DFT results

β-phase Si$_3$N$_4$(0001) with F at 6.0 per nm² and NH at 6.0 per nm², one impact of a neutral 25 eV Ar atom, incident along the normal, on a line that passes 0.15 Å from H 0.7 Å above the top and 0.52 Å from N 0.2 Å below the top, slab at 0 K; r2SCAN molecular dynamics (remark: the slab is thin for this impact; one trajectory, not a mean); maximum depth d$_{max}$ of Ar below the topmost host atom (negative above it) -0.22 angstrom
bare Cu(111) surface, one impact of a neutral 50 eV Ar atom, incident at 75° from the normal, on a line that passes 1.76 Å from Cu at the top and 1.16 Å from Cu at the top, slab at 0 K; r2SCAN molecular dynamics (remark: one trajectory, not a mean); maximum depth d$_{max}$ of Ar below the topmost host atom (negative above it) -1.67 angstrom; r$_{min}$(projectile–Cu) over the trajectory 1.75 angstrom; maximum recoil energy E$_r$,max of Cu slab atoms 0.98 eV
pristine (100)-oriented Si$_{0.5}$Ge$_{0.5}$ surface with p(2×2)-ordered asymmetric dimers, one impact of a neutral 50 eV Ar atom, incident along the normal, on a line that passes 0.80 Å from Ge at the top and 1.81 Å from Ge 1.5 Å below the top, slab at 0 K; r2SCAN molecular dynamics (remark: one trajectory, not a mean); maximum depth d$_{max}$ of Ar below the topmost host atom (negative above it) 0.72 angstrom; r$_{min}$(projectile–Ge) over the trajectory 1.40 angstrom; r$_{min}$(projectile–Si) over the trajectory 1.57 angstrom; maximum recoil energy E$_r$,max of Si slab atoms 13.60 eV; maximum recoil energy E$_r$,max of Ge slab atoms 22.53 eV
bare α-quartz SiO2(0001), closed by siloxane bridges, one impact of a neutral 25 eV Ar atom, incident along the normal, aimed at a point 0.1 Å from the highest Si atom, on a line that passes 1.57 Å from O at the top and 1.51 Å from O 0.1 Å below the top, slab at 0 K; r2SCAN molecular dynamics (remark: one trajectory, not a mean); maximum depth d$_{max}$ of Ar below the topmost host atom (negative above it) -0.71 angstrom; r$_{min}$(projectile–O) over the trajectory 1.94 angstrom; r$_{min}$(projectile–Si) over the trajectory 1.54 angstrom; maximum recoil energy E$_r$,max of Si slab atoms 4.13 eV; maximum recoil energy E$_r$,max of O slab atoms 4.64 eV
fluorinated ($\bar{1}$11) surface of monoclinic HfO$_2$ with 18.3 fluorine atoms per square nanometer, one impact of a neutral 25 eV Ar atom, incident at 30° from the normal, on a line that passes 1.02 Å from F 1.2 Å above the top and 1.97 Å from F 1.0 Å above the top, slab at 0 K; r2SCAN molecular dynamics (remark: one trajectory, not a mean); maximum depth d$_{max}$ of Ar below the topmost host atom (negative above it) -1.68 angstrom; r$_{min}$(projectile–F) over the trajectory 1.69 angstrom; r$_{min}$(projectile–Hf) over the trajectory 2.08 angstrom; r$_{min}$(projectile–O) over the trajectory 2.81 angstrom